{"compound": "RhCu5", "space_group": "Cmmm", "system": "+5.4% shear strain between [100] and [001]", "method": "r2SCAN+SOC", "density of states within about 0.2 eV of the Fermi level [states/eV per atom]": 0.438, "energy relative to the unstrained cell [meV/atom]": 9.554, "shear stress [GPa]": 4.589}
{"compound": "LaAgSi", "space_group": "I41md, tetragonal", "method": "r2SCAN+SOC", "density of states within about 0.2 eV of the Fermi level [states/eV per atom]": 0.651}
{"compound": "IrPt5Ni3", "space_group": "P31m, trigonal", "method": "PBEsol", "elastic constant C13 [GPa]": 168.6, "elastic constant C33 [GPa]": 400.0, "elastic constant C44 [GPa]": 88.65, "largest spin moment on one atom [μB]": 0.677, "Poisson's ratio (Hill average)": 0.322, "longitudinal speed of sound in a polycrystal [km/s]": 4.731}
{"compound": "PtSe2", "space_group": "R-3m, rhombohedral", "method": "HSE06+D3(BJ)", "calculated smallest direct gap [eV]": 1.222}
{"compound": "MgZn4Se5", "space_group": "I-4", "method": "MACE-MPA-0 (machine-learned potential)", "formation energy [eV per atom]": -0.83}
{"compound": "K2HfF4BrCl", "space_group": "Cm, monoclinic", "method": "r2SCAN+SOC", "volume [Å³ per atom]": 21.6}
{"compound": "ordered Sr0.75Ca0.25Cl2", "space_group": "I4/mmm, tetragonal", "method": "r2SCAN", "calculated band gap [eV]": 5.71}
{"compound": "Co2Al3", "space_group": "P-3m1, trigonal", "method": "HSE06", "density of states within about 0.2 eV of the Fermi level [states/eV per atom]": 0.552, "shear modulus (Hill average) [GPa]": 83.92, "Young's modulus (Hill average) [GPa]": 213.5, "elastic constant C11 [GPa]": 270.6, "elastic constant C12 [GPa]": 107.9, "elastic constant C13 [GPa]": 83.57}